## RuIr (P6̄m2), neutral Ru antisite on the Ir site, 36-atom simulation cell, Ir-rich chemical potentials
PBEsol results
formation energy: -0.09 eV

## In₄Sb₃As (P4̄3m)
PET-MAD-S 1.6 (machine-learned potential) results
volume per atom: 33.2 Å³ per atom

## Ga₃AlO₆ (Cm), neutral vacant O site (site 3 of 6), 40 atoms per supercell, pure elements as reference
PBE+D3 results
remark: doubtful: it includes the strain energy of another functional's geometry
formation energy: 4.87 eV

## NbRu₂Al (P4/mmm)
PBE results
average DOS within approximately ±0.2 eV of the Fermi level: 0.311 states/eV per atom
average v_F: 4.231 10⁵ m/s
polycrystalline shear modulus in the Voigt-Reuss-Hill approximation: 110.3 GPa
E_Hill: 283.9 GPa
elastic tensor component C11: 367.9 GPa
elastic tensor component C12: 147.5 GPa

## rhombohedral Bi (R-3m), (0001) surface, 7.8 Å film
PBEsol results
average nearest-neighbour interatomic distance: 3.066 Å
film thickness t from the outermost nuclear positions: 5.565 Å
minimum interatomic distance: 3.066 Å

## CoNiGeSi (P2₁/m)
PBEsol results
minimum interatomic distance: 2.232 Å

## RuCo₃Si₈ (Cmmm)
PW91 results
remark: doubtful: it includes the strain energy of another functional's geometry
heat of formation: -0.36 eV/atom

## WMo2 (Fmmm), (010) surface, 6.7 Å film
r²SCAN results
surface energy per unit area: 3.23 J/m^2